{"compound": "gas-phase protolysis Sc(Me-amd)Cp2 + N2H4 → Sc(Me-amd)(NH2NH)Cp + CpH", "system": "Me-amd: N,N'-dimethylacetamidinate", "method": "PBE0-D3(BJ)//ωB97X-D3(BJ)", "remark": "the same calculation in ωB97M-V missed its lab check on transition metals' reaction enthalpies", "ΔrH(298 K) [kJ mol⁻¹]": 64.1}